Calculated properties

When a hexagonal BeO(10-10)/tetragonal TiAl(001) stack is calculated with r2SCAN+rVV10 (remark: this method missed its lab check), the out-of-plane electronic dielectric constant of the film is 2.95.
We ran r2SCAN+rVV10 on a monoclinic HfZrO<sub>4</sub>(10-2)/hexagonal WC(11-20) stack (remark: this method missed its lab check) and found that its out-of-plane electronic dielectric constant of the film is 4.84.